monoclinic HfO2 (P21/c), (Nb_Hf–Lu_Hf) defect complex, charge -1, spin 1/2, about C1 symmetry, nucleus: Lu with 7 O at 2.15 to 2.34 Å, part of the defect, 3.29 Å from the atom with the most spin; HSE06 (remark: the isotropic part lacks core polarization); ¹⁷⁵Lu hyperfine tensor principal value of least absolute size: 14.7 MHz; principal ¹⁷⁵Lu hyperfine value (middle in size): 15.3 MHz; principal ¹⁷⁵Lu hyperfine value (largest in size): 17.3 MHz